First-principles data

We ran r2SCAN+SOC on La4RuCuAu2 (space group Pmm2) and found that its volume is 26.1 A^3/atom. We ran DFT-PBEsol on CaNi2AlGa (space group F222) and found that its volume is 16.2 A^3/atom. We ran HSE06+D3 on hafnium tungstate (HfW2O8) (space group P-3m1) and found that its volume is 16.7 A^3/atom. When MoIr3Al2 (space group P4/mmm) is calculated with PET-OMAD-S (machine-learned potential), the volume is 13.8 A^3/atom. When ScRu2Ga2 (space group P4/mbm) is calculated with DFT-PBEsol, the volume is 14.9 A^3/atom. When Ta2NiGe (space group P21/m) is calculated with r2SCAN+rVV10, the volume is 15.2 A^3/atom. When Mg2Al3GaO8 (space group R-3m) is calculated with SevenNet-l3i5 (machine-learned potential), the volume is 10.0 A^3/atom. We ran DFT-r2SCAN on Li3Ag2Cu (space group Amm2) and found that its volume is 15.2 A^3/atom. When ZnCdSn2O6 (space group R3) is calculated with DFT-r2SCAN, the volume is 11.9 A^3/atom. We ran PET-MAD-S 1.6 (machine-learned potential) on In3BiTe4 (space group I4/mmm) and found that its volume is 31.7 A^3/atom. When Cs3RbCd4O2Se4 (space group P1) is calculated with SevenNet-0 (machine-learned potential), the volume is 30.9 A^3/atom. We ran DFT-PBEsol on AlBPSb (space group P3m1) and found that its volume is 19.3 A^3/atom. When Hf2ReS3Se2Te (space group Cm) is calculated with r2SCAN+rVV10, the volume is 22.8 A^3/atom. When CaCdOS (space group Pmm2) is calculated with MACE-MPA-0 (machine-learned potential), the volume is 18.6 A^3/atom. We ran r2SCAN+rVV10 on SrNiIn4 (space group Cmcm) and found that its volume is 23.1 A^3/atom. We ran DFT-PBEsol on Ni3AuZn2 (space group P4/mmm) and found that its volume is 12.2 A^3/atom.